DFT results

PBEsol gives the band of the umbrella of SiH3 bonded to Si (mixed with the wag of SiH2 bonded to C and Si; one mode per cell) at the reacting site after the step Si2H6(g) → Si2H5* + H* (at the two atoms of one dimer (bare Si and bare C)) on adsorbate-free Si(001)-(2x1) (2.4 nm² cell) (remark: not checked against measurements; the product may have lower forms) a surface-normal component of the infrared intensity per cell of 1.0 km/mol.
rev-vdW-DF2 gives the band of the N-H stretch of NH bonded to two Si (one mode per cell) at the reacting site before the step N-HfCl3* + NH3 → N-HfCl2(NH2)* + HCl (earlier: HfCl4 binds at N-H and loses Cl as HCl) on β-phase Si3N4 (0001) surface with areal densities of 6.0 NH2/nm² and 6.0 NH/nm² (1.5 nm² cell) (remark: not checked against measurements) a surface-normal component of the infrared intensity per cell of 13 km/mol.
PBEsol predicts that the band of the symmetric C-H stretch of CH3 bonded to O (8 modes per cell) on α-cristobalite SiO2(101) surface with 4.9 OCH3/nm² (1.6 nm² cell) (remark: not checked against measurements) has a surface-normal component of the infrared intensity per cell of 130 km/mol.
r2SCAN+rVV10 gives the band of the O-C stretch of CH3 bonded to O (mixed with the rock of CH3 bonded to O; the higher in wavenumber of 2 such; one mode per cell) at the reacting site after the step O-H* + Hf(OMe)4 → O-Hf(OMe)3* + MeOH on hydroxylated m-HfO2(-111) with 2.3 terminal and 2.3 bridging OH groups per nm² (1.3 nm² cell) (remark: not checked against measurements; the product may have lower forms) a surface-normal component of the infrared intensity per cell of 250 km/mol.
r2SCAN+rVV10 predicts that the band of the symmetric N-C stretch of CH3 bonded to N (mixed with the rock of CH3 bonded to N; one mode per cell) at the reacting site after the step SiMe3(NMe2) → SiMe3* + NMe2* on pristine α-Al2O3(0001) (1.4 nm² cell) (remark: not checked against measurements; the product may have lower forms) has a surface-normal component of the infrared intensity per cell of 41 km/mol.